Calculated properties

## 33 nm As-doped Si (3×10²⁰ cm⁻³) on B-doped Si (5×10¹⁸ cm⁻³) after annealing at 1250 °C for 0.0056 s with 5 times the interstitial concentration
Our DFT code (PBEsol) results
dopant drive-in: 3.09 nm
Rs: 171 Ω/sq
doping profile steepness at the junction: 0.762 nm/decade
surface concentration of electrically active dopant: 24.6 10¹⁹ cm⁻³

## sample of Si with an initial Sb concentration of 4×10²⁰ cm⁻³ in the top 20 nm and a background Ga concentration of 1×10¹⁸ cm⁻³, held at 1200 °C for 0.16 seconds
VASP (r²SCAN) with the Fermi model results
dopant drive-in: 8.72 nm
Rs: 953 Ω/sq
doping profile steepness at the junction: 2.06 nm/decade
surface concentration of electrically active dopant: 3.71 10¹⁹ cm⁻³

## 20 nm of Si with 4×10¹⁹ cm⁻³ As on 1×10¹⁸ cm⁻³ In, after 2 s at 900 °C with 3 times the interstitials
VASP (r²SCAN) with the Fermi model results
dopant drive-in: 1.03 nm
Rs: 1080 Ω/sq
doping profile steepness at the junction: 0.446 nm/decade
surface concentration of electrically active dopant: 3.84 10¹⁹ cm⁻³

## 12-nm-thick silicon film containing 2×10²⁰ phosphorus atoms/cm³ on a wafer with 1×10¹⁷ boron atoms/cm³ after heat treatment at 950 °C for 0.7 seconds
VASP (r²SCAN) with the Fermi model results
dopant drive-in: 4.74 nm
Rs: 658 Ω/sq
doping profile steepness at the junction: 0.477 nm/decade
surface concentration of electrically active dopant: 11.9 10¹⁹ cm⁻³